{"compound": "K3GdP2", "space_group": "No. 72", "method": "r²SCAN+rVV10", "μ_0M_s [T]": 0.40}
{"compound": "VMnNi6", "space_group": "P4/mmm", "method": "r2SCAN", "μ_0M_s [T]": 0.69, "spin polarization at EF [%]": -51}
{"compound": "Cs2Cu3ZrF12", "space_group": "No. 166", "method": "r2SCAN", "μ_0M_s [T]": 0.039}
{"compound": "Y2Co5Ni5", "space_group": "Pmmm", "method": "r2SCAN", "μ_0M_s [T]": 0.73, "spin polarization at EF [%]": -60}
{"compound": "Cr5Se8", "space_group": "No. 164", "method": "r2SCAN", "μ_0M_s [T]": 0.36, "spin polarization at EF [%]": 78}
{"compound": "TiNi4Pt", "space_group": "No. 216", "method": "r2SCAN", "μ_0M_s [T]": 0.21, "spin polarization at EF [%]": -42}
{"compound": "CeCuCd", "space_group": "No. 189", "method": "r2SCAN", "μ_0M_s [T]": 0.22, "spin polarization at EF [%]": 24}
{"compound": "Li4GaRhO6", "space_group": "No. 5", "method": "r2SCAN", "μ_0M_s [T]": 0.22, "spin polarization at EF [%]": -100}
{"compound": "Rb5PuO6", "space_group": "No. 12", "method": "r2SCAN", "μ_0M_s [T]": 0.048}
{"compound": "YSc3", "space_group": "Pmmn", "method": "r2SCAN", "μ_0M_s [T]": 0.30, "spin polarization at EF [%]": -11}
{"compound": "Cs5IrO6", "space_group": "No. 12", "method": "r2SCAN", "μ_0M_s [T]": 0.088, "spin polarization at EF [%]": 100}
{"compound": "Cu5PuBr12", "space_group": "No. 12", "method": "r²SCAN+U+rVV10", "μ_0M_s [T]": 0.18, "spin polarization at EF [%]": 73}
{"compound": "Rb2LaF6", "space_group": "No. 189", "method": "r2SCAN", "μ_0M_s [T]": 0.072, "spin polarization at EF [%]": -100}
{"compound": "AgNi3(HPO4)2(PO4)", "space_group": "No. 15", "method": "r²SCAN+U", "μ_0M_s [T]": 0.11}
{"compound": "CsPu2F8", "space_group": "No. 12", "method": "r²SCAN+U", "μ_0M_s [T]": 0.58, "spin polarization at EF [%]": 100}
{"compound": "VPd15Bi4", "space_group": "No. 123", "method": "r2SCAN", "μ_0M_s [T]": 0.086, "spin polarization at EF [%]": 10}
{"compound": "KCl2F8", "space_group": "No. 97", "method": "r2SCAN", "μ_0M_s [T]": 0.059, "spin polarization at EF [%]": -100}
{"compound": "Mg7FeSi4O16", "space_group": "No. 2", "method": "r²SCAN+U", "μ_0M_s [T]": 0.16}
{"compound": "Hf2CoAs2", "space_group": "No. 194", "method": "r2SCAN", "μ_0M_s [T]": 0.12, "spin polarization at EF [%]": -36}
{"compound": "KCo2RhCl8", "space_group": "No. 148", "method": "r²SCAN+U+rVV10", "μ_0M_s [T]": 0.25}
{"compound": "Nb3Mo2Fe", "space_group": "Cmmm", "method": "r2SCAN", "μ_0M_s [T]": 0.16, "spin polarization at EF [%]": 6}
{"compound": "V2MoMn3B4", "space_group": "No. 38", "method": "r2SCAN", "μ_0M_s [T]": 0.72, "spin polarization at EF [%]": 33}
{"compound": "Ba2SrNbO6", "space_group": "No. 14", "method": "r2SCAN", "μ_0M_s [T]": 0.071, "spin polarization at EF [%]": -100}
{"compound": "Sc12In3Al", "space_group": "P4/mmm", "method": "r2SCAN", "μ_0M_s [T]": 0.24, "spin polarization at EF [%]": 68}